Simulation summary

We ran optB88-vdW on rev-vdW-DF2 geometries on an ordered monolayer of the amine C6H7N (R-NH2 → RNH2*, R = phenyl) on bare monoclinic HfO$_{2}$($\bar{1}$11) substrate (remark: this kind of calculation missed its lab check; at one density or more, protons moved, so the layer isn't quite the equation's product) and found that its optimal packing density in terms of energy per molecule, comparing 2.29 and 4.58 is 2.29 molecules/nm².